Computed values

tetragonal Co$_{11}$Ti$_5$ [#99], (100) biaxial strain, ε$_∥$ = +1.6%, ε$_⊥$ = 0 by GGA-PBEsol => mean distance to the nearest neighbour 2.465 Å, shortest distance from Ti to its first shell of neighbours 2.394 Å, longest distance from Ti to its first shell of neighbours 2.870 Å
MoSi3C4 [P3m1], +2.25% shear strain between [11-20] and [1-100] by r²SCAN => mean distance to the nearest neighbour 1.897 Å, shortest distance from C to its first shell of neighbours 1.877 Å, longest distance from C to its first shell of neighbours 2.122 Å
C, ultrathin sheet, biaxial in-plane strain ε = +0.8% by r²SCAN => mean distance to the nearest neighbour 1.430 Å, height between the outermost atoms 0.000 Å, shortest distance from C to its first shell of neighbours 1.430 Å, longest distance from C to its first shell of neighbours 1.430 Å
BeO [F-43m], +1.6% biaxial strain in the (111) plane, other dimensions held by GGA-PBE => mean distance to the nearest neighbour 1.662 Å, shortest distance from O to its first shell of neighbours 1.662 Å, longest distance from O to its first shell of neighbours 1.680 Å
monoclinic In$_2$Ga$_2$AsSb$_3$ [#6], (100) biaxial strain, ε$_∥$ = -3%, ε$_⊥$ = 0 by r²SCAN => mean distance to the nearest neighbour 2.561 Å, shortest distance from In to its first shell of neighbours 2.604 Å, longest distance from In to its first shell of neighbours 2.784 Å
α-Zr [P63/mmc] by GGA-PBE (remark: doubtful) => mean distance to the nearest neighbour 3.193 Å, mean distance from the Zr site to its 12 nearest neighbours 3.211 Å
Be3In [P-6m2], on the lattice of Be3Al by GGA-PBEsol => mean distance to the nearest neighbour 2.227 Å, mean distance from the In site to its 12 nearest neighbours 2.664 Å
Pt3Al3BC [Amm2], on the lattice of Pt3In3BC by GGA-PBE => mean distance to the nearest neighbour 2.285 Å, mean distance from the Al site to its first shell of neighbours 2.995 Å
monoclinic ZnCdMg$_2$O$_4$ [#6], under +1.12% shear between [001] and [010] by r²SCAN => mean distance to the nearest neighbour 1.993 Å, shortest distance from Zn to its first shell of neighbours 1.941 Å, longest distance from Zn to its first shell of neighbours 1.993 Å
rhombohedral RuNi [#166], (0001) biaxial strain, ε$_∥$ = +3.6%, ε$_⊥$ = 0 by GGA-PBEsol => mean distance to the nearest neighbour 2.555 Å, shortest distance from Ru to its first shell of neighbours 2.603 Å, longest distance from Ru to its first shell of neighbours 2.699 Å
TiSeTe, sheet by GGA-PBE => mean distance to the nearest neighbour 2.629 Å, height between the outermost atoms 3.284 Å, lattice constant a 3.641 Å, mean distance from the Ti site to its 6 nearest neighbours 2.673 Å
ScGaO3 [R3c], +2% biaxial strain in the (0001) plane, other dimensions held by GGA-PBE => mean distance to the nearest neighbour 2.003 Å, shortest distance from Sc to its first shell of neighbours 2.119 Å, longest distance from Sc to its first shell of neighbours 2.197 Å